Computed values

According to linear response in r2SCAN, AlTi₄N₅ [I4/mmm, tetragonal] (spin-orbit: if heavy) has a total EPC strength of 0.85. According to r2SCAN+rVV10, InSn [P4/mmm, tetragonal] has a shear modulus of 7 GPa and a Young's modulus of elasticity of 20 GPa. According to r2SCAN+DMFT at 600 K with a fixed double counting, Ta₇Fe₁₇Ga₈ [I4mm, tetragonal] (double counting: fixed, bands: r2scan, kelvin: 600) (remark: sensitive to the assumed scattering) has a DMFT power factor in the paramagnetic state at 600 K of 9.3 μW/(cm K²). According to r²SCAN, BaSc₄O₆ [Cmcm, orthorhombic] has an enthalpy of formation of -3.37 eV per atom.